When the reaction O-H* + BCl3 + MeNH2 → O-BCl2* + MeNH2·HCl (first ligand exchange) on α-cristobalite SiO2(101) with 4.9 single silanols per nm² (1.63 nm² cell) is calculated with RPBE//r2SCAN+rVV10 (remark: r2SCAN+rVV10 missed its lab check on barriers; a barrierless path may exist; a higher saddle may lie on the way; the saddle covers only a later part of the step), the energy barrier from the path's initial state is 0.14 eV, the transition-state energy relative to the separated reactants is -1.06 eV and the overall E_a (max. rise from any state to a later state, incl. desorption) is 0.58 eV.
When the reaction N-Ta(NMe2)4* + N2H4 → N-Ta(NMe2)3(NHNH2)* + HNMe2 (co-reactant's ligand exchange; following N-H* + Ta(NMe2)5 → N-Ta(NMe2)4* + HNMe2; the grafted Ta is bonded to one NH of the surface) on β-Si₃N₄(0001) terminated with 6.0 NH₂ and 6.0 NH groups per nm² (simulation box cross-sectional area: 1.50 nm2) is calculated with HSE06-D3(BJ)//r2SCAN+rVV10 with a ωB97M-V cluster correction (remark: r2SCAN+rVV10 missed its lab check on barriers; a higher saddle may lie on the way), the activation energy from the adsorbed state is 1.39 eV, the transition-state energy relative to the separated reactants is 0.87 eV, the reverse energy barrier from the product state before desorption is 0.58 eV and the overall E_a (max. rise from any state to a later state, incl. desorption) is 1.39 eV.
When the etch step (*Ge)(*GeH)GeF2 + HF(g) → (*GeH)GeF3 + *GeH (HF breaking the Ge-Ge back bond; once the site has reacted with 1 HF) on Ge(110), with one H on each top Ge atom (1.36 nm² cell) is calculated with HSE06-D3(BJ)//r2SCAN+rVV10 (remark: r2SCAN+rVV10 missed its lab check on barriers; a higher saddle may lie on the way), the activation energy from the adsorbed state is 1.66 eV, the transition-state energy relative to the separated reactants is 1.31 eV and the reverse activation energy is 1.75 eV.